First-principles data

Calculations on a free-standing (101) film of 6 cation layers cut from polar orthorhombic (Pmn21) HfO2 (indexed on a 3.4 × 5.1 × 3.8 Å cell, 1×2 cell, with 1 × (O²⁻ added on the positive face and O²⁻ taken off on the negative face) per 52 Å² cell) with PBEsol on r2SCAN+rVV10 geometries (remark: not checked against measurements; includes the effect of the field from its faces' net charge; it may have no barrier to the lower form; rough, as the bare film leaves this phase; only metastable) yield an energy change from the bare film (per pair of charges put on the faces, negative if favorable) of 3.414 eV.

Calculations on an unsupported (110) nanosheet comprising 8 cationic layers of c-ZrO2 (Fm-3m) (with 3 H2O taken up on each face per 36 Å² cell) with r2SCAN on r2SCAN+rVV10 geometries (remark: the same calculation in r2SCAN+rVV10 missed its lab check; the film left that phase as it relaxed, and what it became depends on the search; rough, as the bare film leaves this phase) yield an energy change from the bare film (per H2O taken up, negative if favorable) of -1.395 eV.

With HSE06 on r2SCAN+rVV10 geometries, we obtain for a free-standing Hf0.5Zr0.5O2 slab (parent phase: polar orthorhombic Pca21, orientation: (001), cation layers: 8) (polar axis c, Hf and Zr in alternate planes, with 2 H2O taken up on each face per 26 Å² cell, faces named by its polarization as cut) (remark: the same calculation in r2SCAN+rVV10 missed its lab check; the film left that phase as it relaxed, and what it became depends on the search; rough, as the bare film leaves this phase) an energy change from the bare film (per H2O taken up, negative if favorable) of -1.369 eV.